Calculated properties

* Pd5Pt2Zn (Pbam): r2SCAN worst-axis resistivity scaling figure of merit ρ_0 × λ 10.3 ×10⁻¹⁶ Ω m²
* RbBi3S5 (Pnma): r2SCAN+rVV10 G 14.8 GPa, Young's modulus E 39.0 GPa, Poisson ratio 0.32, calculated density 5.75 g/cc, inverse volume compressibility 35.4 GPa, A^U 0.59
* Y2Fe2C3 (C2/m): r2SCAN average volume per atom 12.4 Å³/atom
* CaMg3In4 (P4/mmm): r2SCAN bandwidth of hyperbolic dispersion 0.00 eV, interband ε_2 averaged over 800–2500 nm 56
* Sr2LaTaO6 (P21/c): HSE06 computed E_gap 5.32 eV
* DyCrTeO6 (P-31c): r2SCAN+U effective hole mass parallel to the ab plane 4.1 mₑ, m_h* (∥ c) 5.8 mₑ
* SrMgPt2Ge2 (P-3m1): r2SCAN interband part of Im ε(ω) at a photon energy of 3 eV 10, interband part of Im ε(ω) at a photon energy of 5 eV 6.0
* K2VO2(PO4) (P21/c): r2SCAN m_h* (∥ c) 14 mₑ, hole effective mass along [010] 40 mₑ